DFT results

crystal  symmetry  system  theory  result  lab value
corundum-type Ti2O3  R-3c, #167  -  r2SCAN+rVV10  density 4.66 g/cm³; energy above competing phases 19 meV/atom; cohesive energy 6.90 eV/atom  density 4.6 g/cm³ (hexagonal, theoretical density), cohesive energy 6.666 eV per atom
Heusler SnMnCu2  -  (211)-oriented surface  DFT (r2SCAN)  work function 4.32 eV  -
InZnAgTe3  C222_1, #20  -  derived from HSE06, and from the study of doping limits (r2SCAN, against HSE06's band edges)  span between the two doping limits 0.78 eV  -
RhRu6Ta5  Immm, #71  -  DFT (r2SCAN)  net magnetic moment 0.00 μB per atom  -